DFT results

pre-reaction adduct of Ru(CO)<sub>3</sub> and N<sub>2</sub>O on the gas-phase oxygen-transfer pathway to RuO(CO)<sub>3</sub> + N<sub>2</sub>, singlet by ωB97X-D3(BJ) → N-O distance (bond that the reaction breaks) 1.17 Å, N-O Mayer bond order (bond that the reaction breaks) 1.88, Ru-O distance (bond that the reaction forms) 4.40 Å, Ru-O Mayer bond order (bond that the reaction forms) 0.00